{"formula": "α-cristobalite SiO2 cut along the (101) plane and hydroxylated to 4.9 Q³ Si–OH groups per nm²", "case": "etch step (*O)3GeF + H2O(g) → (*O)2GeF(OH) + *OH (H2O breaking the Ge-O back bond; Ge in place of the reacting Si atom), in-plane cell area of 1.63 nm²", "xc": "rev-vdW-DF2//r²SCAN+rVV10", "remark": "not checked against measurements", "pre-reaction adsorption energy (negative = favorable) [eV]": -0.66, "product energy minus the sum of the isolated reactant energies [eV]": -0.03, "reaction energy E_rxn of product formation at the best site located, referenced to infinitely separated reactants [eV]": -0.21}
{"formula": "bcc Mo bicrystal with F at its Σ3 (110) twist boundary", "case": "0.84 nm² per solute atom", "xc": "DFT (r2SCAN)", "remark": "not checked against measurements", "free surface segregation energy E_seg (bulk Mo substitutional reference, most stable site on either fracture surface, exothermic negative) [eV]": -5.27}
{"formula": "adsorbed HfBr4 on the NH-terminated TiN(111) surface, with NH groups occupying all of the next N positions", "case": "not dissociated, surface concentration 1.08E14 cm-2", "xc": "r²SCAN+rVV10", "remark": "not checked against measurements; an idealized termination", "adsorption energy (negative if bound) [eV]": -1.68}
{"formula": "InGaZnO4 in the amorphous phase", "case": "Zn atom (neighbours O at 1.90, 1.99, 1.99 and 2.00 Å; nearest metal Ga at 3.15 Å; 2.29 Å from the defect) at interstitial H (charge +1; as a hydroxyl; nearest metals Zn at 2.3 Å, Zn at 2.3 Å, Zn at 2.6 Å, Zn at 2.6 Å and In at 2.8 Å)", "xc": "r²SCAN ΔSCF", "remark": "not checked against measurements; a learned potential made the glass; without the cell's charged background, about 0.2 eV higher per unit of positive charge", "Zn 2p chemical shift in binding energy, referenced to the average of all Zn sites in the defect-free film [eV]": -0.03}
{"formula": "amorphous Al2O3 surface with an OH density of 7.2 nm⁻²", "case": "reaction O-H* + RuCpEt(CO)2 → O-RuEt(CO)2* + CpH (RuCpEt(CO)2 = dicarbonyl(cyclopentadienyl)(ethyl)ruthenium), supercell area of 1.11 nm²", "xc": "HSE06-D3(BJ)//r²SCAN+rVV10", "remark": "r2SCAN+rVV10 missed its lab check on barriers; a higher saddle may lie on the way; includes a surface proton's move; one patch of a glass that a learned potential made; the slab has a lower form", "activation barrier from the adsorbed state [eV]": 1.42}
{"formula": "unsupported 5-cation-layer ZrO2 (-111) slab cleaved from the monoclinic P21/c phase", "case": "uncapped, lattice free to relax in plane, pre-relaxation areas", "xc": "LDA on r²SCAN+rVV10 geometries", "remark": "not checked against measurements", "E_surf (mean of both faces) [J/m^2]": 1.2, "ΔE vs. bulk monoclinic (P21/c) [meV per cation]": 333.7, "abs(E_vac(top face) − E_vac(bottom face)) [eV]": 0.00}
{"formula": "non-crystalline Si3N4 functionalized with NH2 at 4.3 groups/nm² and NH at 4.3 groups/nm²", "case": "surface Si atom (bonded to 3 N, and to I of the adsorbate; 1.5 Å below the adsorbate-free surface's top heavy atom) beside reacted HfI4 (split into HfI3 (on N) and I (on Si)), surface coverage 0.86 nm⁻²", "xc": "HSE06 ΔSCF on r²SCAN+rVV10 geometries", "remark": "its lab check passed, but had no case like this; one small patch, and a learned potential made the glass; the surface is metastable, as it has a lower form; other products may be lower", "silicon 2p3/2 ionisation energy referred to the adsorbate-free surface's vacuum level after calibration against a single measured line [eV]": 105.88, "Si 2p3/2 CLS relative to the substrate component [eV]": 0.61}
{"formula": "monoclinic HfO2", "sg": "P21/c", "case": "interstitial Ru, charge +2, spin 1, about Ci symmetry, nucleus: Ru with 4 O at 2.00 Å and 2 Hf at 2.56 to 2.57 Å, part of the defect and with the most spin", "xc": "hybrid DFT (HSE06)", "remark": "not checked against measurements; the ground state is unsure", "C_Q(¹⁰¹Ru) [MHz]": 208, "electric field gradient asymmetry parameter": 0.55}
{"formula": "dissociative electron attachment to gas-phase W(CO)(N2) producing W(N2)⁻ and CO", "xc": "B2GP-PLYP-D3(BJ)//ωB97X-D3(BJ)", "remark": "not checked against measurements; a ground state's spin is unsure", "reaction threshold energy from thermochemistry at 0 K [eV]": 0.57}
{"formula": "amorphous In-Ga-Zn oxide (In:Ga:Zn = 1:1:2)", "case": "Zn atom (bonded to 4 O; 3.32 Å from the defect) at interstitial H (charge -1; as H on metal; nearest metals Zn at 1.7 Å, In at 2.0 Å, Zn at 2.5 Å, Ga at 3.1 Å and Zn at 3.1 Å)", "xc": "HSE06 on r²SCAN geometries", "remark": "such values missed their lab check; a learned potential made the glass; usually not the lowest form at this charge; the sign means little, as η is near 1", "zinc-67 quadrupolar coupling C_Q [MHz]": 15.5}
{"formula": "clean Si(001)-2×1 with rebonded SB steps", "case": "reaction SiH4(g) → SiH3* + H* (dissociative adsorption) at the two atoms of the upper terrace's last dimer (bare Si and bare Si), 4.73 nm² cell", "xc": "HSE06-D3(BJ)//r²SCAN+rVV10", "remark": "r2SCAN+rVV10 missed its lab check on barriers; the steps were kept buckled, though a level form with spins is lower in some methods", "activation energy from the adsorbed state [eV]": 0.37, "E_TS relative to separated reactants [eV]": -0.19, "reverse activation energy [eV]": 2.05, "overall activation energy, largest rise from any state to a later one [eV]": 0.37}
{"formula": "Al in place of one Si atom 0.3 Å below the Si-terminated C49-TiSi2(021) surface", "case": "axes a < c < b", "xc": "BEEF-vdW on rescaled rev-vdW-DF2 geometries", "remark": "the same calculation in rev-vdW-DF2 missed its lab check on pure metals; the real surface would probably be partly covered by its own adatoms", "formation energy of substitutional Al on the Si site (referenced to the elemental solids) [eV]": 0.31, "segregation energy relative to the equivalent site 5.1 Å below the surface (negative if this site is favored) [eV]": 0.17}